Relaxed structures from a DFT study of Ga on Al's site next to Ga on Al's site in Al2O3 (R-3c)

They can include metastable forms, forms that only their symmetry keeps from distorting, and reference structures, such as a clean host or a free molecule. Many lattices were held, and may come from another functional. Learned potentials proposed many of the starting structures, and made any amorphous part.

A supercell with the defect (74 Al, 2 Ga and 114 O atoms, charge -1, net moment 1 μB), relaxed in HSE06:
190
Lattice="4.7596 10.9917 -4.3321 7.1393 -9.6178 -4.3321 -11.8989 -1.374 -4.3321" pbc="T T T"
Al -0.006 -0.005 -11.081
Al -0.005 -2.748 -10.591
Al -2.379 1.362 -10.586
Al 2.381 1.37 -10.594
O -3.113 -5.391 -9.752
O -0.916 -4.149 -9.787
O -3.103 -2.869 -9.767
O 1.651 -2.859 -9.752
O -0.719 -1.261 -9.779
O -3.312 -0.004 -9.761
O 1.471 -0.003 -9.755
O 6.218 0.004 -9.75
O -0.707 1.282 -9.785
O -0.925 4.125 -9.756
O 4.034 -1.258 -9.75
O 4.03 1.263 -9.75
O 1.656 2.849 -9.748
O -3.109 2.853 -9.744
O -3.123 5.373 -9.744
Al -4.76 -5.498 -8.903
Al -0.002 -5.492 -8.908
Al 2.389 -1.379 -8.903
Al 7.139 -1.373 -8.906
Al -4.773 2.748 -8.906
Al 4.758 2.746 -8.904
Al 0.003 2.753 -8.915
Al -2.405 6.864 -8.906
Al -2.374 -1.389 -8.836
Al 0.031 -0.002 -8.457
Al -4.76 -8.247 -8.423
Al -2.379 -4.134 -8.439
Al 2.379 -4.119 -8.42
Al -4.78 -0.014 -8.449
Al 4.763 0.001 -8.423
Al 9.519 -0.002 -8.432
Al -2.387 4.134 -8.43
Al 2.38 4.108 -8.424
Al -4.764 8.249 -8.422
O -1.586 -2.7 -7.675
O -3.913 -1.405 -7.673
O -1.599 -0.088 -7.707
O -3.834 -9.622 -7.589
O -6.413 -8.358 -7.587
O -1.656 -8.356 -7.581
O -4.033 -6.767 -7.581
O 0.723 -6.754 -7.577
O -6.222 -5.506 -7.59
O -1.461 -5.508 -7.585
O 3.3 -5.477 -7.56
O -4.04 -4.252 -7.593
O 0.734 -4.242 -7.584
O 5.496 -4.229 -7.58
O -6.422 -2.639 -7.585
O 3.125 -2.636 -7.59
O 7.87 -2.636 -7.587
O 0.952 -1.377 -7.597
O 5.684 -1.375 -7.588
O 10.442 -1.376 -7.597
O -6.425 -0.108 -7.587
O 3.12 -0.111 -7.581
O 7.867 -0.113 -7.593
O -4.106 1.498 -7.606
O 0.739 1.487 -7.586
O 5.488 1.489 -7.59
O 10.246 1.486 -7.594
O 3.304 2.744 -7.581
O 8.061 2.746 -7.585
O -6.235 2.763 -7.579
O -1.424 2.802 -7.598
O -4.037 4.016 -7.585
O 0.74 4.01 -7.577
O 5.484 4.013 -7.579
O -6.409 5.611 -7.59
O -1.66 5.608 -7.573
O 3.109 5.598 -7.581
O -3.843 6.872 -7.583
O -6.409 8.133 -7.592
O -1.66 8.131 -7.577
O -4.028 9.73 -7.58
O 0.913 6.847 -7.543
Al -4.757 -2.747 -6.758
Al -0.004 -2.743 -6.76
Ga -2.38 1.348 -6.811
Al -7.137 -6.877 -6.74
Al -2.386 -6.872 -6.737
Al 2.372 -6.856 -6.725
Al 4.767 -2.745 -6.737
Al 9.521 -2.743 -6.743
Al -7.141 1.38 -6.738
Al 2.385 1.368 -6.737
Al 7.141 1.372 -6.745
Al -4.763 5.498 -6.737
Al -0.006 5.485 -6.729
Al 4.758 5.496 -6.737
Al -2.38 9.62 -6.736
Al 2.384 -9.606 -6.25
Al -4.768 -5.488 -6.255
Al -0.004 -5.491 -6.261
Al 4.763 -5.499 -6.254
Al -7.137 -1.372 -6.262
Al 2.38 -1.387 -6.254
Al 7.148 -1.37 -6.256
Al -9.524 2.75 -6.259
Al 0.007 2.748 -6.255
Al 4.759 2.749 -6.261
Al -2.379 6.874 -6.258
Al 2.369 6.869 -6.255
Al 7.136 6.867 -6.259
Al -4.759 2.757 -6.245
Ga -2.382 -1.385 -5.992
O 6.382 0.115 -5.452
O 4.034 -9.731 -5.418
O 1.644 -8.132 -5.4
O 6.412 -8.135 -5.418
O -0.921 -6.873 -5.414
O 3.838 -6.864 -5.403
O -3.113 -5.641 -5.411
O 1.648 -5.616 -5.408
O 6.415 -5.611 -5.414
O -5.559 -4.04 -5.424
O -0.729 -4.013 -5.416
O 4.051 -4.016 -5.409
O -3.433 -2.947 -5.381
O 1.523 -2.796 -5.424
O -8.07 -2.742 -5.412
O 6.221 -2.746 -5.419
O -10.246 -1.483 -5.405
O -5.495 -1.485 -5.416
O -0.484 -1.501 -5.382
O 4.034 -1.491 -5.417
O -7.874 0.112 -5.416
O 1.686 0.123 -5.409
O -10.441 1.373 -5.416
O -5.717 1.395 -5.406
O -0.892 1.388 -5.384
O 3.845 1.381 -5.415
O -7.882 2.64 -5.412
O 1.659 2.64 -5.414
O 6.4 2.64 -5.428
O -3.129 2.727 -5.386
O -5.492 4.242 -5.415
O -0.72 4.24 -5.41
O 4.028 4.235 -5.418
O -3.305 5.516 -5.411
O 1.461 5.493 -5.404
O 6.211 5.495 -5.418
O -0.733 6.759 -5.41
O 4.027 6.759 -5.422
O 1.65 8.358 -5.421
O 6.414 8.35 -5.41
O 3.836 9.615 -5.421
O -3.229 0.302 -5.341
Al 4.76 -8.244 -4.573
Al -2.376 -4.165 -4.56
Al 2.402 -4.14 -4.574
Al -9.521 0 -4.574
Al 0.039 0.021 -4.555
Al 4.756 -0.005 -4.578
Al 2.382 4.122 -4.571
Al -2.376 4.154 -4.566
Al 4.76 8.244 -4.576
Al -4.813 0.016 -4.549
Al 2.376 -6.877 -4.087
Al -4.779 -2.784 -4.09
Al 4.762 -2.751 -4.09
Al 0.042 -2.747 -4.093
Al -7.155 1.388 -4.092
Al -2.406 1.412 -4.092
Al 2.395 1.378 -4.091
Al 0.008 5.498 -4.089
Al 4.753 5.501 -4.09
O -1.649 -2.861 -3.267
O -4.041 -1.267 -3.256
O -1.455 0.004 -3.259
O 3.101 5.383 -3.258
O 3.109 -5.392 -3.247
O 0.929 -4.128 -3.244
O 3.118 -2.867 -3.238
O 0.754 -1.262 -3.21
O -6.232 0.008 -3.246
O 3.304 0 -3.247
O -4.05 1.283 -3.197
O 0.745 1.265 -3.24
O -1.651 2.871 -3.236
O 3.109 2.863 -3.248
O 0.921 4.118 -3.246
Al -2.381 -1.372 -2.425
Al 2.393 -1.376 -2.396
Al 0.001 2.745 -2.404
Al 0.005 -0.008 -1.922
